r²SCAN run on hexagonal intermetallic Y6Ir5Ga7 (P63/mcm, No. 193) finished: electronic DOS at the Fermi energy = 0.49 per eV per atom
r²SCAN run on orthorhombic Mg2Pd5Si (magnesium palladium silicide) (Pbam, No. 55) finished: electronic DOS at the Fermi energy = 0.21 per eV per atom
r²SCAN run on tetragonal CaFeRhGe2 (calcium iron rhodium germanide) (I-4m2, No. 119) finished: electronic DOS at the Fermi energy = 0.37 per eV per atom
r²SCAN run on tetragonal intermetallic PtPb4 (P4/nbm, No. 125) finished: electronic DOS at the Fermi energy = 0.47 per eV per atom
r²SCAN run on tetragonal intermetallic Y2Au3ZnAl4 (P-4m2, No. 115) finished: electronic DOS at the Fermi energy = 0.38 per eV per atom
r²SCAN run on trigonal LaMgCu2Si2 (lanthanum magnesium copper silicide) (P-3m1, No. 164) finished: electronic DOS at the Fermi energy = 0.37 per eV per atom
r²SCAN run on TiNbVIr (F-43m) finished: electronic DOS at the Fermi energy = 0.61 per eV per atom
r²SCAN run on hexagonal intermetallic Mg2Ga (P-62m, No. 189) finished: electronic DOS at the Fermi energy = 0.30 per eV per atom